Computed values

Task: estimate the r2SCAN result for FeMo4Ta5 [#123].
Answer: net magnetic moment 0.00 μB per atom